DFT results

With r²SCAN, we obtain for the neutral Ir vacancy (site 1 of 3) in Ge₃Ir₄MgSr₂ (space group P4̄m2) (30-atom cell) a density of states within about 0.4 eV of the Fermi energy of 0.414 states/eV per atom.
Calculations on the neutral Co vacancy in CoTi (space group Pnma) (32-atom cell) with BEEF-vdW yield a density of states within about 0.4 eV of the Fermi energy of 0.896 states/eV per atom.